DFT results

- solid Al2(C6H12NO)2(Me)4 (C6H12NO has SMILES CC([O-])=NC(C)(C)C), molecular crystal, space group C2: rev-vdW-DF2 (remark: this method missed its lab check on differences between like compounds; melting and decomposition are ignored; this method overstates metal-organics' vapor pressures, on average over tenfold; this functional's sublimation energies depend on the pseudopotentials) decadic logarithm of the saturation pressure p_sat in Pa at 25 °C -0.3, decadic logarithm of the saturation pressure p_sat in Pa at 75 °C 2.1, decadic logarithm of the saturation pressure p_sat in Pa at 125 °C 3.9, sublimation point at 1 Torr 349 K
- gaseous SnF(dmamp)⁻, doublet, rearranged, anion of: (1-dimethylamino-2-methyl-2-propoxo)fluorotin: ωB97X-D3(BJ) ZPVE 5.463 eV
- gas-phase reaction ZnEt2 → ZnHEt + C2H4: ωB97M-V//PBE0-D3(BJ) (remark: not checked against measurements) enthalpy of activation, ΔH‡, at T = 298 K for one step 188.2 kJ/mol, one-step activation free energy at 298 K and 1 bar 193 kJ/mol, one-step activation free energy at 500 K and 1 bar 196 kJ/mol, one-step activation free energy at 700 K and 1 bar 199 kJ/mol
- zinc blende Si0.5Ge0.5, Sn_{Ge} defect, ordered alloy, ground-state structure in each charge state: DD-r2SCAN (remark: the same atoms are lower as another defect; not checked against measurements) triply degenerate eigenvalue of the elastic dipole tensor (q = 0, > 0 for dilatation of the crystal) 5.8 eV
- an isolated pair of neutral Li and Se atoms, lowest electronic state found: scalar-relativistic r2SCAN energy of the HOMO with the atoms 1.4 Å apart -6.03 eV, energy of the HOMO with the atoms 1.5 Å apart -5.81 eV, energy of the HOMO with the atoms 1.6 Å apart -5.61 eV, energy of the HOMO with the atoms 1.8 Å apart -5.12 eV, energy of the HOMO with the atoms 2 Å apart -4.83 eV
- a-In-Zn-O (cation ratio In:Zn = 1:3), O atom (bonded to 1 In and 3 Zn; 3.54 Å from the defect) at an O vacancy holding one H (charge +1; as H on metal; the missing O was bonded to 2 In and 2 Zn; nearest metals Zn at 1.8 Å, Zn at 2.3 Å, In at 2.5 Å, In at 2.6 Å and Zn at 2.8 Å): r²SCAN (remark: not checked against measurements; a learned potential made the glass; without the cell's charged background, about 0.2 eV higher per unit of positive charge; with the core hole its sign may differ) O 1s XPS binding energy shift (initial-state approximation) referenced to the mean of all O sites in the defect-free film -0.18 eV, defect-induced initial-state shift in the O 1s binding energy of the same atom -0.04 eV
- RuAl (Pm-3m), free-standing 1.05 nm thick (110) film, 5 atomic layers, with 7.9 N atoms/nm² adsorbed in an ordered layer on the top face, 300 K, current along [1-10]: PBEsol on rescaled r2SCAN geometries (remark: not checked against measurements; functionals differ widely on its moments) ballistic electrical conductance per unit transverse length 7.29 G₀/nm, area-normalized ballistic conductance 0.537 ×10¹⁵ S/m², specific ballistic conductance (G/A) divided by its bulk value 0.392, conductivity relative to bulk at the same constant relaxation time 0.193, ballistic conductance ratio G/G_clean (same crystallographic direction) 0.582
- mono-Cl-terminated Si(100)-(2×1) (one Cl bonded to each dimer atom), etch step (*Ge)SiCl3 + Cl(g) → *Ge• + SiCl4(g) (Cl• breaking the last Si-Ge back bond, from the Si side; once the site has reacted with 2 Cl2; Ge in place of two of the site's Si neighbours), surface unit cell of 1.18 nm²: transition-state theory on r2SCAN+rVV10 (remark: this method missed its lab check on barriers; includes the strain of a crowded layer; semilocal DFT tends to lower or remove radicals' barriers; without the halogen atom's spin-orbit coupling) log10 of the pseudo-first-order rate constant in s⁻¹ per free site, from the gas at 1 Torr and 25 °C 3.9, log10 of the pseudo-first-order rate constant in s⁻¹ per free site, from the gas at 1 Torr and 250 °C 4.2, log10 of the pseudo-first-order rate constant in s⁻¹ per free site, from the gas at 1 Torr and 600 °C 4.4
- dissociation step *CHC → *CH + *C on the (110) facet of Mo: RPBE//rev-vdW-DF2 energy barrier for the surface reaction from the adsorbed initial state 1.30 eV
- free-standing (101) slab of tetragonal (P42/nmc) HfO2 with 5 cation layers, indexed with a = 3.6 Å, b = 3.6 Å, c = 5.2 Å, coverage of 1 HF per 45 Å² on each surface: r2SCAN+rVV10 (remark: not checked against measurements) average M–OH bond length for surface OH coordinated to 2 cations 2.22 Å, mean Bader charge of surface μ_2-OH -0.69 e
- alpha-quartz GeO2 (P3121), vacancy of O next to a vacancy of O, charge -1, spin 1/2, about C2 symmetry: DD-PBE0 on HSE06 geometries N↑ − N↓ summed over all Ge atoms 0.68 electrons, N↑ − N↓ summed over all O atoms 0.32 electrons
- bare C54-phase TiSi2(001), reaction Hf(NMe2)4 → Hf(NMe2)3* + NMe2* (Hf(NMe2)4 = tetrakis(dimethylamido)hafnium) at a full inhibitor layer of butanethiol (bound by BuSH → C4H9S* + H*; 5.1 per nm²), cell footprint 1.57 nm², gas pressure set to 10 Pa: transition-state theory on r2SCAN+rVV10 (remark: not checked against measurements; a surface atom is drawn up, over an unknown barrier; from a constrained structure, not a true saddle; includes a rearrangement of the surface; other bonds change too; the final products' energy is unknown; the inhibitors move aside, over an unknown barrier; the slab has a lower form; with estimated vibrations) log10(r_net / s⁻¹) per site at 150 °C, competing reactions neglected -45.1, log10(r_net / s⁻¹) per site at 250 °C, competing reactions neglected -37.9, log10(r_net / s⁻¹) per site at 350 °C, competing reactions neglected -32.9
- moly disilicide (MoSi2) (I4/mmm, No. 139), freestanding [110]-oriented nanowire, 1.65 nm in diameter,, wire stoichiometry Mo24Si48, 72 atoms in the 1D unit cell, temperature 300 K, axial current flow: r²SCAN (remark: not checked against measurements; the k-mesh may miscount a channel) G_ball 4.61 G₀, area-normalized ballistic conductance 0.168 ×10¹⁵ S/m², specific ballistic conductance (G/A) divided by its bulk value 1.49, conductivity relative to bulk at the same constant relaxation time 0.474
- Sn_2 on Ru(0001)-(2×2)-O (0.25 ML, hcp sites), lowest-energy structure lying parallel to the surface: r2SCAN+rVV10 (remark: the slab's magnetism may be an artefact) d_min(Sn-Sn) in the cluster 3.09 Å, shortest distance to a surface Ru atom 2.68 Å, Bader charge transfer from the cluster to the support (positive when the cluster loses electrons) 0.95 e, net spin magnetization of the cluster by Hirshfeld partitioning 0.0 Bohr magnetons, cluster–support adhesion energy, E_adh (gas-phase cluster fixed in the adsorbed geometry as reference, positive for binding) 6.20 eV
- YCuPb (P63mc, No. 186), r2SCAN lattice parameters and atomic positions: PBEsol ballistic-limit conductance per cross-sectional area, current crossing the (0001) plane 0.0813 ×10¹⁵ S/m², ballistic-limit conductance per cross-sectional area, current crossing the (10-10) plane 0.131 ×10¹⁵ S/m², ballistic-limit conductance per cross-sectional area, current crossing the (11-20) plane 0.135 ×10¹⁵ S/m², ballistic-limit conductance per cross-sectional area, current crossing the (10-11) plane 0.124 ×10¹⁵ S/m²
- surface reaction Ir(C2H4)2_ads → Ir(C2H4)_ads + C2H4_ads over Ir(211): rev-vdW-DF2 TS Ir···C distance (bond cleavage) 2.31 Å, abs(ν_imag) at the TS, rigid slab 138 cm-1, Bader charge on the adsorbate in the transition state (net) -0.03 e, ZPE correction to Ea,fwd -0.01 eV
- a-In-Zn-O (cation ratio In:Zn = 2:1), In atom (bonded to 6 O; 3.52 Å from the defect) at an O vacancy holding two H (charge 0; as two H on metals; the missing O was bonded to 4 In; nearest metals In at 2.1 Å, In at 2.2 Å, In at 2.7 Å, In at 3.0 Å and In at 3.5 Å): HSE06 on r2SCAN geometries (remark: such values missed their lab check, which had only other elements; a learned potential made the glass; the structure isn't a minimum in HSE06) ¹¹⁵In quadrupole coupling C_Q (eQV_zz/h) -244 MHz
- In-Ga-Zn oxide (amorphous, 3:1:2 metal atomic ratio), Zn atom (neighbours O at 2.00, 2.01 and 2.02 Å; H at 1.66 Å; nearest metal Ga at 3.06 Å; 1.66 Å from the defect) at an O vacancy holding one H (charge +1; as H on metal; the missing O was bonded to 3 In and 1 Zn; nearest metals Zn at 1.8 Å, In at 2.1 Å, In at 2.5 Å, In at 2.6 Å and Zn at 3.6 Å): r²SCAN (remark: not checked against measurements; a learned potential made the glass; without the cell's charged background, about 0.2 eV higher per unit of positive charge; with the core hole its sign may differ) Zn 1s XPS binding energy shift (initial-state approximation) referenced to the mean of all Zn sites in the defect-free film 0.48 eV, defect-induced initial-state shift in the Zn 1s binding energy of the same atom 0.65 eV
- regular O site near the interface between amorphous InGa3Zn2O8 and amorphous HfO2 on top of it, 0.2 Å into the amorphous HfO2 from interface 1, total charge +1, reaction: O-H → H on another O, sought towards the channel's middle: HISS (remark: one path at one site in one model; not checked against measurements) activation barrier in the forward direction 0.34 eV, energy of the transition state relative to the final state 0.19 eV, total-energy change from initial to final state 0.15 eV
- H3PO4 attack with Si–N bond breaking at the Si(NH2)2-NH site of a Si(NH2)2NH(SiH2NH) ring cluster representing silicon nitride in aqueous medium, 3 additional explicit H₂O, etchant at 1 mol L⁻¹, associative reaction path: ωB97M-V/C-PCM//B3LYP-D4 (remark: this method missed its lab check; in ωB97M-V/SMD it lies below a neighboring minimum, so is no barrier from that side) Gibbs free energy of TS2 (2 H transfers) relative to the separated reactants at 25 °C -31.4 kJ/mol
- interstitial C at the metastable form of the coincidence interface of Al-terminated θ-CuAl2(001) with Ta-terminated WC-type TaN(0001), one solute atom per 1.08 nm², matched at 3:15 surface cells, rotated by 15°, TaN strained by 0.1% and -3.7%: r²SCAN (remark: not checked against measurements; an idealized interface, with no sites tried inside the TaN; the clean interface may be only metastable; the host has moments that may be an artifact; the conductor would break within itself first; the fracture surfaces are metastable) E_seg,FS (interstitial site in bulk CuAl2, solute on the TaN fracture surface, negative if favourable) -1.39 eV
- β-Si3N4(0001) termination carrying 6.0 NH2 + 6.0 NH per nm², surface N atom (bonded to 2 Si, and to Hf of the adsorbate; 1.5 Å below the adsorbate-free surface's top heavy atom) beside the adsorbed product of the step N-H* + N-Hf(NH2)3* → (N)2Hf(NH2)2* + NH3 (earlier: HfCl4 binds at N-H and loses Cl as HCl, then NH3 replaces the grafted group's Cl with NH2, releasing HCl (three times)), adsorbed at an areal density of 0.67/nm²: HSE06 ΔSCF on r2SCAN+rVV10 geometries (remark: its lab check passed, but had no case like this; the product may have lower forms) BE(N 1s) relative to E_vac of the surface prior to adsorption (single-line experimental calibration) 399.63 eV, N 1s relative binding energy (substrate line set to zero) -0.81 eV
- clean TiN(100), reaction RuCp2 → C10H9Ru* + H* (by C-H scission, on the surface's metal atoms; RuCp2 = bis(cyclopentadienyl)ruthenium) at a full inhibitor layer of 3-hexyne (bound by hexyne → C6H9* + ½ H2; 2.8 per nm²), cell footprint 1.78 nm², gas pressure set to 10 Pa: transition-state theory on optB88-vdW//r2SCAN+rVV10 (remark: not checked against measurements; a higher saddle may lie on the way; an unconfirmed saddle; assumes that the H is carried off; its electronic state is in doubt; with estimated vibrations) log10(r_net / s⁻¹) per site at 150 °C, competing reactions neglected -24.8, log10(r_net / s⁻¹) per site at 250 °C, competing reactions neglected -20.0, log10(r_net / s⁻¹) per site at 350 °C, competing reactions neglected -16.7
- Co(0001) (clean surface), reaction [C5H7O2]* + Hf(NMe2)4 → NMe2* + [C5H7O2]Hf(NMe2)3* (Hf(NMe2)4 = tetrakis(dimethylamido)hafnium) at a full inhibitor layer of acetylacetone (enol) (bound by Hacac → C5H7O2* + ½ H2; 2.7 per nm²), less one molecule per cell,, cell footprint 1.47 nm², gas pressure set to 10 Pa: transition-state theory on optB88-vdW//r2SCAN+rVV10 (remark: not checked against measurements; from a constrained structure, not a true saddle; with estimated vibrations) lg(k/s⁻¹) for the reaction starting from the adsorbed state, 250 °C 8.7
- gas-phase reaction Ni(CO)3(py) → Ni(CO)2(py) + CO, py: pyridine: PBE0-D3(BJ) (remark: this method missed its lab check) BDE at 298 K 107.5 kJ/mol, entropy of reaction at 298 K and 1 bar 136 J/(mol K)
- gas-phase dissociative electron attachment e⁻ + Si(nPr)Cl2 → SiCl2⁻ + nPr: r2SCAN-D4//ωB97X-D3(BJ) (remark: not checked against measurements) thermochemical threshold at 0 K 0.64 eV
- one fluorine atom incorporated on the molybdenum sublattice of Mo3Si at 2.4 Å below the silicon-terminated (110) face: r2SCAN+rVV10 on rescaled rev-vdW-DF2 geometries (remark: the same calculation in rev-vdW-DF2 missed its lab check on pure metals) incorporation energy of F in place of Mo (F supplied by gaseous HF minus ½ H2, displaced atom going to crystalline Mo) 3.26 eV, ΔE_seg (this site minus the equivalent site at 4.1 Å depth) -0.23 eV
- indium gallium zinc oxide (InGaZnO4) (P2/m, No. 10), Zn_{In} defect, Ga and Zn ordered in rows, charge 0, spin 1/2, on the In site with 6 O at a mean 2.19 Å, about C2h symmetry, nucleus: Zn with 4 O at 1.97 to 2.00 Å, 2.0 Å from the atom with the most spin, mean of 4 alike: PBEsol on HSE06 geometries eQV_zz/h (⁶⁷Zn) 6.46 MHz, atomic spin population (Voronoi partitioning) 0.016 electrons
- Ti(0001) with 5.1×10¹⁴ Cl/cm² on its terrace, etch step *TiCl + *Cl → TiCl2(g) (the Ti is an adatom, and takes Cl from the terrace), surface unit cell of 1.19 nm²: rev-vdW-DF2//r2SCAN+rVV10 (remark: not checked against measurements; its electronic state is in doubt; r2SCAN+rVV10's magnetism here may be an artefact; the open-shell product is less sure) reaction energy with the separated products as the final state 4.87 eV, E_des(product) 5.00 eV, negative of the adsorption energy of the gaseous product in its most stable adsorbed form found 5.03 eV
- HfZrO4 (Pc), C on O's site, an ordered alloy, in its lowest form at each charge: HSE06 (remark: not checked against measurements) (+2/-2) charge transition level above the VBM at -1.5% hydrostatic volume change 3.065 eV, (+2/-2) charge transition level above the VBM at +1.5% hydrostatic volume change 3.038 eV, Fermi level above EV at which the stable charge state changes between +2 and -2, with -2% biaxial strain in the (001) plane 3.101 eV, (+2/-2) charge transition level above the VBM at -1% strain under uniaxial stress along [100] 3.045 eV, (+2/-2) charge transition level above the VBM at +1% strain under uniaxial stress along [100] 3.052 eV
- aqueous cleavage of the Si-Si bond of SiH3-SiH3 (a cluster model of silicon) by water (helped by F⁻), 3 additional explicit water molecules, 1 M etchant, direct pathway without adduct formation: LC-ωPBE-D3(BJ)/SMD//B3LYP-D4 (remark: this method missed its lab check; the change with temperature is unreliable; rough, as its top isn't a saddle) log₁₀(k_TST/s⁻¹) per bond (80 °C, [etchant] = 1 M) -6.4
- amorphous SiO2 with 4.1 Si-CH3 per nm², etch step (*O)3Si(CH3) + HF(g) + HF(g) → (*O)3SiF + CH4(g) + HF(g) (HF replacing CH3, with a second HF as the proton's relay), at the Si that starts bonded to O at 1.61, O at 1.64, O at 1.66 and C at 1.84 Å, whose 1.84 Å bond breaks, 1.45 nm² cell: RPBE//r2SCAN+rVV10 (remark: r2SCAN+rVV10 missed its lab check on barriers; a higher saddle may lie on the way; may include the release of crowding strain; one patch of a glass that a learned potential made; one site of one small amorphous model) Ea (from the adsorbed state) 2.56 eV, ETS (relative to separated reactants) 2.14 eV, reverse barrier from the adsorbed products 3.80 eV